clean tungsten (110) surface, methanethiol adsorbed, 1.13 nm² cell by r2SCAN+rVV10 -> nearest-neighbor distance from the molecule's S to surface W 2.42 Å, total Bader charge of the adsorbed molecule -0.20 e